Simulation summary

formula  case  method  zero-point energy [eV]
gaseous Sb(NEtMe)2(OH)  name: bis(ethylmethylamido)(hydroxo)antimony  ωB97X-D3(BJ)  6.411
gaseous SeH(OSiMe3)  name: hydrido(trimethylsiloxo)selenium  ωB97X-D3(BJ)  3.369
gaseous SeMe(NiPr2)  name: (diisopropylamido)(methyl)selenium  ωB97X-D3(BJ)  6.369
gaseous NbF5(py)  name: pentafluoro(pyridine)niobium  ωB97X-D3(BJ)  2.823
gaseous Pt(CO)3(SMe2)  name: tricarbonyl(dimethyl sulfide)platinum  ωB97X-D3(BJ)  2.758
gaseous TiEt4  name: tetraethyltitanium  ωB97X-D3(BJ)  6.941